Task: estimate the HISS result for the (100) face of tetragonal SrAg2GeSi in I4mm, No. 107 (4.4 Å thin film).
Answer: calculated band gap 0.0 eV

Q: What does vdW-DF3-opt1 give for the (11-20) face of rhombohedral CsIBr2 in R-3m, No. 166 (9.6 Å thin film)?
A: The ionization potential is 5.8 eV.

Q: What does r²SCAN give for a neutral Ga-site vacancy in tetragonal Sc2AgGa2 in P4/mbm, No. 127 (cell size N_atoms = 30)?
A: The mean outward shift of the defect site's first shell of neighbours is -0.029 Å and the largest shift of a host atom is 0.367 Å.

Q: What does r²SCAN+D3(BJ) give for a two-dimensional (2D) nanosheet of monoclinic SnTiNb2S8 in C2, No. 5 (2-layer slab)?
A: The work function is 5.6 eV.

Q: What does r²SCAN give for a neutral Si-site vacancy (site 4 of 9) in trigonal SnSi3 in P3m1, No. 156 (cell size N_atoms = 36)?
A: The mean outward shift of the defect site's first shell of neighbours is 0.001 Å and the largest shift of a host atom is 0.237 Å.

Q: What does r²SCAN give for a two-dimensional (2D) nanosheet of hexagonal PbO in P63mc, No. 186 (thickness 1 layer)?
A: The ionization potential is 4.8 eV.

Q: What does PBEsol+DMFT give for monoclinic Hf2Zr2VS10 in C2/m, No. 12?
A: The largest lasting moment of a d shell in the paramagnet is 1.144 μB and the largest instantaneous moment of a d shell is 1.902 μB.

Q: What does GGA-PBEsol give for the (010) face of orthorhombic CrRh5 in Cmmm, No. 65 (11.2 Å thin film)?
A: The work function is 5.0 eV.

Task: estimate the optB86b-vdW result for the (10-10) face of hexagonal YPd2Sn in P63/mmc, No. 194 (11.8 Å thin film).
Answer: density of states within about 0.2 eV of the Fermi level 0.508 states/eV per atom

Q: What does rev-vdW-DF2 give for hexagonal HfNbCS in P-6m2, No. 187?
A: The density of states within about 0.4 eV of the Fermi level is 0.345 states/eV per atom.

Q: What does r²SCAN give for hexagonal Ag5In in P-62m, No. 189?
A: The density of states within about 0.4 eV of the Fermi level is 0.269 states/eV per atom.

Task: estimate the optB88-vdW result for the (001) face of tetragonal Hf2VC3 in I4/mmm, No. 139 (13.3 Å thin film) (remark: doubtful: it includes the strain energy of another functional's geometry).
Answer: surface energy 1.8 J/m²

Q: What does MACE-MPA-0 (machine-learned potential) give for Zr4Ir4Cu4AlGa3 in P-43m?
A: The volume is 16 Å³ per atom.

Q: What does HSE06 give for orthorhombic SiSn in Pmm2, No. 25?
A: The calculated gap between filled and empty levels is 0.125 eV.

Task: estimate the HSE06 result for hexagonal MgLa3AlS7 in P63, No. 173.
Answer: calculated widest gap near the Fermi level 3.361 eV and calculated gap between filled and empty levels 3.361 eV

Task: estimate the HSE06+D3(BJ) result for Te-site S (site 2 of 3) in trigonal HfPt3Se5Te3 in P3m1, No. 156 (on 1 of 9 sublattice sites) (remark: doubtful: it includes the strain energy of another functional's geometry).
Answer: substitution energy -1.2 eV